DFT results

r²SCAN run on BaTm2O4 (space group Pnma) (remark: 4f levels left out) finished: bandgap pressure coefficient αP = 3.5 meV/GPa, calculated slope of Eg versus the natural logarithm of volume = -0.48 eV, calculated volume deformation potential of the minimum direct band gap = -0.48 eV, B = 135 GPa
r²SCAN+rVV10 run on C9H6CrO3 (space group P21/m, monoclinic) finished: bandgap pressure coefficient αP = -42.7 meV/GPa, calculated slope of Eg versus the natural logarithm of volume = 0.53 eV, calculated volume deformation potential of the minimum direct band gap = 0.52 eV, B = 12.4 GPa
r²SCAN run on AgSbSe2F6 (space group C2/c, monoclinic) finished: bandgap pressure coefficient αP = -105 meV/GPa, calculated slope of Eg versus the natural logarithm of volume = 1.62 eV, calculated volume deformation potential of the minimum direct band gap = 1.63 eV, B = 15.4 GPa
r²SCAN+rVV10 run on CdZn4Te4Se (space group Imm2, orthorhombic) finished: bandgap pressure coefficient αP = 78.6 meV/GPa, calculated slope of Eg versus the natural logarithm of volume = -4.14 eV, calculated volume deformation potential of the minimum direct band gap = -4.14 eV, B = 52.6 GPa
r²SCAN run on SrMnGe (space group P4/nmm, tetragonal) finished: bandgap pressure coefficient αP = -42.3 meV/GPa, calculated slope of Eg versus the natural logarithm of volume = 1.94 eV, calculated volume deformation potential of the minimum direct band gap = 1.85 eV, fractional change in magnetic moment per fractional change in volume = 0.23, B = 46.0 GPa
r²SCAN run on Ba2NbMoN5 (space group Cmc21, orthorhombic) finished: bandgap pressure coefficient αP = 3.3 meV/GPa, calculated slope of Eg versus the natural logarithm of volume = -0.29 eV, calculated volume deformation potential of the minimum direct band gap = -0.73 eV, B = 88.0 GPa
r²SCAN+rVV10 run on BiIn2Te4 (space group P4/nnc, tetragonal) finished: bandgap pressure coefficient αP = -90.1 meV/GPa, calculated slope of Eg versus the natural logarithm of volume = 1.70 eV, calculated volume deformation potential of the minimum direct band gap = 1.68 eV, B = 18.8 GPa
r²SCAN run on AgF3 (space group P6122, hexagonal) finished: bandgap pressure coefficient αP = -94.4 meV/GPa, calculated slope of Eg versus the natural logarithm of volume = 3.37 eV, calculated volume deformation potential of the minimum direct band gap = 2.95 eV, B = 35.7 GPa